Computed values

At the PBEsol on r²SCAN+rVV10 geometries level, rutile TiO$_{2}$ with 2 Ti replaced by Al and 1 oxygen vacancy in a supercell of 8 formula units (lowest arrangement found, (110) film strained 50% of the way to the lattice of SnO2, space group P1, the ideal rutile cell's axes a ≤ b) (remark: not checked against measurements) shows a ⟨Z*$_{aa}$⟩ of O of -2.56 e, an average Born effective charge of O along the b axis of -2.59 e and a mean Z*$_{cc}$(O) of -2.80 e.